First-principles data

Crystal  System  Theory  Remark  Result
melt-quenched amorphous InGaZnO<sub>4</sub> (quench rate 270 K/ps)  In atom (neighbours O at 2.09, 2.16, 2.21, 2.24 and 2.25 Å; H at 1.97 Å; nearest metal In at 3.19 Å; 1.97 Å from the defect) at an O vacancy with one H 3.7 Å away (charge 0; as H on metal; the missing O was bonded to 2 In and 1 Ga; the metals nearest to the vacant site are In at 2.0 Å, Zn at 2.2 Å, Zn at 2.6 Å, Zn at 2.7 Å and Ga at 2.9 Å)  LAK on r2SCAN geometries  not checked against measurements; a learned potential made the glass; it may ionize in a larger cell; the isotropic part lacks core polarization  isotropic hyperfine parameter a for In-115 42.4 MHz; ¹¹⁵In hyperfine coupling tensor principal component (smallest in magnitude) 36.8 MHz; second-strongest principal hyperfine coupling to the indium-115 nucleus 37.8 MHz; ¹¹⁵In hyperfine interaction along the principal axis of strongest coupling 52.5 MHz
amorphous In-Zn mixed oxide with a molar In-to-Zn ratio of 1:5  metal with the most spin at an O vacancy holding one H (charge 0; with one electron trapped on metals)  LAK on r2SCAN geometries  not checked against measurements; a learned potential made the glass; the isotropic part lacks core polarization; such forms are almost never the stable ones; most sites may ionize in a larger cell; some sites aren't minima in HSE06; some sites have a separate and much higher structure than the next lower charge's  ¹¹⁵In A<sub>iso</sub>, averaged over the 6 sites where that atom is In 3227 MHz; ¹¹⁵In isotropic hyperfine parameter a<sub>iso</sub> (lower end of the range over 6 sites where that metal is In) 1024 MHz; A<sub>iso</sub>(¹¹⁵In) (max. of 6 sites where that metal is In) 6540 MHz; 1σ of the isotropic ¹¹⁵In HFC over 6 sites where that metal is In 1979 MHz
a-In–Ga–Zn–O with cation ratio In:Ga:Zn = 2:1:2  In atom (neighbours O at 2.07, 2.10 and 2.14 Å; nearest metal Zn at 3.24 Å; 1.65 Å from the defect) with the most spin in its sphere at an O vacancy with one H 3.3 Å away (charge 0; as H on metal; the missing O was bonded to 1 In, 1 Ga and 1 Zn; the metals nearest to the vacant site are In at 1.7 Å, Zn at 2.1 Å, In at 2.2 Å, Ga at 3.4 Å and In at 3.5 Å)  HSE06 on r2SCAN geometries  not checked against measurements; a learned potential made the glass; this method's Ga and In couplings were 30 to 70% too small in two measured radicals; the isotropic part lacks core polarization; this form is never the stable one in HSE06  isotropic hyperfine parameter a for In-115 4280 MHz; ¹¹⁵In hyperfine coupling tensor principal component (smallest in magnitude) 4176 MHz; second-strongest principal hyperfine coupling to the indium-115 nucleus 4182 MHz; ¹¹⁵In hyperfine interaction along the principal axis of strongest coupling 4483 MHz
amorphous In-Ga mixed oxide with a molar In-to-Ga ratio of 3:1  In atom (neighbours O at 2.11, 2.14, 2.16 and 2.21 Å; nearest metal In at 2.90 Å; 2.14 Å from the defect) with the most spin in its sphere at an O vacancy with one H 3.4 Å away (charge 0; as H on metal; the missing O was bonded to 2 In and 1 Ga; the metals nearest to the vacant site are In at 2.0 Å, In at 2.1 Å, In at 3.4 Å, In at 3.5 Å and In at 3.7 Å)  DFT (r2SCAN)  not checked against measurements; a learned potential made the glass; this method's Ga and In couplings were 30 to 70% too small in two measured radicals; the isotropic part lacks core polarization; this form is never the stable one in HSE06  isotropic hyperfine parameter a for In-115 2528 MHz; ¹¹⁵In hyperfine coupling tensor principal component (smallest in magnitude) 2459 MHz; second-strongest principal hyperfine coupling to the indium-115 nucleus 2463 MHz; ¹¹⁵In hyperfine interaction along the principal axis of strongest coupling 2663 MHz
amorphous In-Ga-Zn oxide (In:Ga:Zn = 4:2:3)  In atom (neighbours O at 2.13, 2.17, 2.17, 2.18 and 2.26 Å; H at 2.13 Å; nearest metal In at 2.92 Å; 2.03 Å from the defect) at an O vacancy holding one H (charge 0; as H on metal; the missing O was bonded to 3 In; nearest metals In at 2.0 Å, In at 2.0 Å, In at 2.3 Å, Zn at 2.8 Å and Zn at 3.0 Å)  DFT (r2SCAN)  not checked against measurements; a learned potential made the glass; it may ionize in a larger cell; this method's Ga and In couplings were 30 to 70% too small in two measured radicals; the isotropic part lacks core polarization; this form is never the stable one in HSE06  isotropic hyperfine parameter a for In-115 145 MHz; ¹¹⁵In hyperfine coupling tensor principal component (smallest in magnitude) 133 MHz; second-strongest principal hyperfine coupling to the indium-115 nucleus 136 MHz; ¹¹⁵In hyperfine interaction along the principal axis of strongest coupling 167 MHz
a-In–Ga–Zn–O with cation ratio In:Ga:Zn = 5:1:3  In atom (neighbours O at 2.03, 2.12, 2.20, 2.22 and 2.25 Å; nearest metal Zn at 3.14 Å; 2.03 Å from the defect) at an O vacancy with one H 2.4 Å away (charge 0; as H on metal; the missing O was bonded to 2 In, 1 Ga and 1 Zn; the metals nearest to the vacant site are In at 2.0 Å, In at 2.0 Å, In at 2.6 Å, In at 3.3 Å and Ga at 3.5 Å)  LAK on r2SCAN geometries  not checked against measurements; a learned potential made the glass; the structure isn't a minimum in HSE06; it may ionize in a larger cell; the isotropic part lacks core polarization; this form is never the stable one in HSE06  isotropic hyperfine parameter a for In-115 914 MHz; ¹¹⁵In hyperfine coupling tensor principal component (smallest in magnitude) 875 MHz; second-strongest principal hyperfine coupling to the indium-115 nucleus 878 MHz; ¹¹⁵In hyperfine interaction along the principal axis of strongest coupling 989 MHz
a-In–Ga–Zn–O with cation ratio In:Ga:Zn = 3:2:1  In atom (neighbours O at 2.05, 2.22, 2.29, 2.36, 2.42 and 2.51 Å; nearest metal Zn at 3.04 Å; 2.57 Å from the defect) with the most spin in its sphere at an O vacancy holding one H (charge 0; as H on metal; the missing O was bonded to 4 In; nearest metals In at 2.1 Å, In at 2.1 Å, In at 2.1 Å, In at 2.6 Å and In at 2.9 Å)  HSE06 on r2SCAN geometries  not checked against measurements; a learned potential made the glass; it may ionize in a larger cell; this method's Ga and In couplings were 30 to 70% too small in two measured radicals; the isotropic part lacks core polarization; this form is never the stable one in HSE06  isotropic hyperfine parameter a for In-115 2897 MHz; ¹¹⁵In hyperfine coupling tensor principal component (smallest in magnitude) 2833 MHz; second-strongest principal hyperfine coupling to the indium-115 nucleus 2834 MHz; ¹¹⁵In hyperfine interaction along the principal axis of strongest coupling 3023 MHz
a-In–Ga–Zn–O with cation ratio In:Ga:Zn = 5:1:6  In atom (neighbours O at 2.03, 2.16, 2.17, 2.18, 2.25 and 2.36 Å; nearest metal In at 3.15 Å; 5.31 Å from the defect) at an O vacancy with one H 4.0 Å away (charge 0; as H on metal; the missing O was bonded to 4 Zn; the metals nearest to the vacant site are Zn at 1.7 Å, Zn at 1.9 Å, Zn at 2.0 Å, In at 2.5 Å and Zn at 3.2 Å)  LAK on r2SCAN geometries  not checked against measurements; a learned potential made the glass; it may ionize in a larger cell; the isotropic part lacks core polarization; this form is never the stable one in HSE06  isotropic hyperfine parameter a for In-115 82.0 MHz; ¹¹⁵In hyperfine coupling tensor principal component (smallest in magnitude) 79.0 MHz; second-strongest principal hyperfine coupling to the indium-115 nucleus 80.0 MHz; ¹¹⁵In hyperfine interaction along the principal axis of strongest coupling 87.0 MHz
a-In–Ga–Zn–O with cation ratio In:Ga:Zn = 1:4:1  In atom (neighbours O at 2.08, 2.11, 2.12, 2.16 and 2.16 Å; nearest metal Ga at 3.10 Å; 5.75 Å from the defect) at an O vacancy holding one H (charge 0; as H on metal; the missing O was bonded to 1 In, 1 Ga and 1 Zn; nearest metals In at 1.9 Å, Ga at 1.9 Å, Zn at 2.3 Å, Ga at 3.5 Å and Ga at 3.7 Å)  LAK on r2SCAN geometries  not checked against measurements; a learned potential made the glass; it may ionize in a larger cell; the isotropic part lacks core polarization; this form is never the stable one in HSE06  isotropic hyperfine parameter a for In-115 284 MHz; ¹¹⁵In hyperfine coupling tensor principal component (smallest in magnitude) 280 MHz; second-strongest principal hyperfine coupling to the indium-115 nucleus 281 MHz; ¹¹⁵In hyperfine interaction along the principal axis of strongest coupling 290 MHz
a-In–Ga–Zn–O with cation ratio In:Ga:Zn = 1:1:2  In atom (neighbours O at 2.06, 2.09, 2.11, 2.17 and 2.19 Å; nearest metal Ga at 3.17 Å; 4.07 Å from the defect) at an O vacancy with one H 4.0 Å away (charge 0; as H on metal; the missing O was bonded to 2 In and 2 Zn; the metals nearest to the vacant site are Ga at 1.8 Å, In at 2.0 Å, Zn at 2.1 Å, Zn at 2.8 Å and Zn at 3.3 Å)  LAK on r2SCAN geometries  not checked against measurements; a learned potential made the glass; the isotropic part lacks core polarization; this form is never the stable one in HSE06  isotropic hyperfine parameter a for In-115 51.3 MHz; ¹¹⁵In hyperfine coupling tensor principal component (smallest in magnitude) 49.4 MHz; second-strongest principal hyperfine coupling to the indium-115 nucleus 49.6 MHz; ¹¹⁵In hyperfine interaction along the principal axis of strongest coupling 55.0 MHz
amorphous In-Zn mixed oxide with a molar In-to-Zn ratio of 2:1  In atom (neighbours O at 2.02, 2.10 and 2.30 Å; H at 1.90 Å; nearest metal In at 3.06 Å; 1.77 Å from the defect) at an O vacancy holding one H (charge 0; as H on metal; the missing O was bonded to 3 In; nearest metals In at 1.8 Å, In at 2.3 Å, In at 2.3 Å, Zn at 3.1 Å and In at 3.5 Å)  DFT (r2SCAN)  not checked against measurements; a learned potential made the glass; it may ionize in a larger cell; this method's Ga and In couplings were 30 to 70% too small in two measured radicals; the isotropic part lacks core polarization; this form is never the stable one in HSE06  isotropic hyperfine parameter a for In-115 787 MHz; ¹¹⁵In hyperfine coupling tensor principal component (smallest in magnitude) 724 MHz; second-strongest principal hyperfine coupling to the indium-115 nucleus 734 MHz; ¹¹⁵In hyperfine interaction along the principal axis of strongest coupling 904 MHz
amorphous In-Ga-Zn oxide (In:Ga:Zn = 2:3:1)  In atom (neighbours O at 2.08, 2.10, 2.13, 2.19 and 2.31 Å; nearest metal Ga at 3.03 Å; 5.51 Å from the defect) at an O vacancy holding one H (charge 0; as H on metal; the missing O was bonded to 1 In and 2 Ga; nearest metals Ga at 1.8 Å, Ga at 2.0 Å, In at 2.5 Å, In at 2.6 Å and Ga at 3.5 Å)  DFT (r2SCAN)  not checked against measurements; a learned potential made the glass; it may ionize in a larger cell; this method's Ga and In couplings were 30 to 70% too small in two measured radicals; the isotropic part lacks core polarization; this form is never the stable one in HSE06  isotropic hyperfine parameter a for In-115 356 MHz; ¹¹⁵In hyperfine coupling tensor principal component (smallest in magnitude) 354 MHz; second-strongest principal hyperfine coupling to the indium-115 nucleus 354 MHz; ¹¹⁵In hyperfine interaction along the principal axis of strongest coupling 360 MHz